The initial uptake of (cyclopentadienyl)tris(dimethylamido)hafnium with no inhibitor on Si(100)-(2×1) surface with one OH and one H per dimer, all OH on one side of the row, against amorphous SiO2 with an OH density of 4.1 per nm² (precursor partial pressure 10 Pa) was studied in transition-state theory on r2SCAN+rVV10 (no better than guessing on published processes) (remark: this method missed its lab check on sticking probabilities; first steps on ideal surfaces, not a film's selectivity; one patch of a glass that a learned potential made; the slab has a lower form; this approach missed its lab check on selectivity), where its log10 of the uptake rate on hydroxylated Si over that on SiO2 (150 °C) equals 0.0, its log10 of the uptake rate on hydroxylated Si over that on SiO2 (250 °C) equals 0.0 and its log10 of the uptake rate on hydroxylated Si over that on SiO2 (350 °C) equals -0.1.